crystal & symmetry & case & functional & remark & result \\
\hline
orthorhombic ordered Si0.5Ge0.5 & Pnnm & (100) surface plane, 11.1 Å film with H-terminated surfaces & PET-OMat-S (machine-learned potential) & doubtful: the cell's symmetry or starting geometry may have kept it from a lower structure & E_surf with the bulk solid and H2 molecules as reference states 0.421 J/m2 \\
rhombohedral Bi2PbS4 & R-3m & atomically thin sheet, 1 monolayer & vdW-DF-cx & - & E_vac − E_VBM 6.44 eV \\